First-principles data

Crystal; Space group; System; Functional; Remark; Result
Cu; Fm-3m, #225; B-steps, running along a close-packed direction with triangular microfacets, on the (111) surface, unreconstructed, one layer high, from the vicinal (221) surface with terraces 7.3 Å wide, mean over the Cu atoms with 9 neighbours within 3.03 Å; DFT-PBEsol; -; "outward displacement from the bulk site (normal to the vicinal surface) -0.03 Å; mean change in its bond lengths from the bulk -0.7 %; centre of its occupied d states (relative to the Fermi level) -2.58 eV"
AlNi(110); Pm-3m, #221; 16.2 Å slab, relaxed in the 1×1 cell, cut between atomic planes 2.02 Å apart, with Ni and Al outermost on both sides, for the Ni atom 0.18 Å below the outermost atom; DFT-r2SCAN; -; "outward displacement from the bulk site -0.10 Å; lateral displacement from the bulk site 0.00 Å; Bader charge -1.71 e; shortest Ni-Al distance 2.39 Å"
RuAl; Pm-3m; (111) surface, 15.5 Å slab, relaxed in the 1×1 cell, cut between atomic planes 0.86 Å apart, with Ru outermost on one side and Al on the other, on the side cut with Al outermost, for the outermost Al atom; DFT-r2SCAN; r2SCAN probably overstates the clean faces' magnetism; "outward displacement from the bulk site -0.17 Å; lateral displacement from the bulk site 0.00 Å; Bader charge 1.41 e; shortest Al-Ru distance 2.439 Å; atomic magnetic moment 0.00 μB"
NiSi2; -; B-steps, running along a close-packed direction with triangular microfacets, on the (111) surface, fluorite structure, unreconstructed, terrace ending in a whole Si-Ni-Si layer, one layer high, from the vicinal (221) surface with terraces 11.0 Å wide, third lowest-energy edge termination in PBEsol at midway chemical potentials, whose least coordinated atom is Si with 4 neighbours, with 1 more Si atom per period than the crystal and its terraces would have, for the Ni atom with 7 neighbours within 2.80 Å; DFT-PBEsol; -; "outward displacement from the bulk site (normal to the vicinal surface) -0.02 Å; mean change in its bond lengths from the bulk -0.2 %; centre of its occupied d states (relative to the Fermi level) -3.13 eV"
Pt; Fm-3m, #225; kink in a densely packed, square-faceted step of type A on the (111) facet, unreconstructed, from the vicinal (15 13 23) surface with kinks 12.5 Å apart and terraces 9.1 Å wide, for the Pt atom with 11 neighbours within 3.32 Å; DFT-PBEsol; -; "outward displacement from the bulk site (normal to the vicinal surface) 0.12 Å; mean change in its bond lengths from the bulk 0.4 %; centre of its occupied d states (relative to the Fermi level) -3.08 eV"
W; Im-3m, #229; step running along the [1-10] direction on the (110) facet, unreconstructed, one layer high, from the vicinal (3 3 -2) surface with terraces 4.7 Å wide, for the W atom with 11 neighbours within 3.28 Å; DFT-PBEsol; -; "outward displacement from the bulk site (normal to the vicinal surface) -0.03 Å; mean change in its bond lengths from the bulk -1.3 %; centre of its occupied d states (relative to the Fermi level) -2.73 eV"
CoSi2; -; {100}-microfaceted close-packed step (A step) on the (111) surface, fluorite structure, unreconstructed, terrace ending in a whole Si-Co-Si layer, one layer high, from the vicinal (112) surface with terraces 8.7 Å wide, third lowest-energy edge termination in PBEsol at midway chemical potentials, whose least coordinated atom is Co with 4 neighbours, with 1 fewer Si atom per period than the crystal and its terraces would have, mean over the Si atoms with 9 neighbours within 2.76 Å; DFT-PBEsol; -; "outward displacement from the bulk site (normal to the vicinal surface) -0.05 Å; mean change in its bond lengths from the bulk -1.2 %"
Mo; Im-3m, #229; step kink (step edge ∥ [001]) on the (110) surface, unreconstructed, from the vicinal (14 7 -1) surface with kinks 10.9 Å apart and terraces 6.6 Å wide, mean over the Mo atoms with 8 neighbours within 3.25 Å; DFT-PBEsol; -; "outward displacement from the bulk site (normal to the vicinal surface) -0.20 Å; mean change in its bond lengths from the bulk -3.2 %; centre of its occupied d states (relative to the Fermi level) -2.17 eV"